{"compound": "Al5 In1 P4 Sb2", "space_group": "P3m1", "system": "Al_Sb× (next to 1 Al and 3 In), 48 atoms per supercell, pure elements as reference", "method": "PET-OMAD-S (machine-learned potential)", "E_form [eV]": 0.66}
{"compound": "LaYMn4Si4", "space_group": "P4/mmm", "system": "neutral Mn-on-Si antisite (5-fold site), 30-atom cell, from the pure elements", "method": "r2SCAN meta-GGA", "remark": "doubtful", "E_form [eV]": 2.11}
{"compound": "Ga1 N8 Sc6 Y1", "space_group": "Pmm2", "system": "V_Sc× (site 5 of 6), 32 atoms per supercell, pure elements as reference", "method": "GGA-PBEsol", "remark": "doubtful", "E_form [eV]": 9.50}
{"compound": "Pb4SnSe4Te", "space_group": "Cm", "system": "neutral Pb vacancy (site 2 of 4), 30-atom cell, from the pure elements", "method": "SevenNet-l3i5 (machine-learned potential)", "E_form [eV]": 1.07}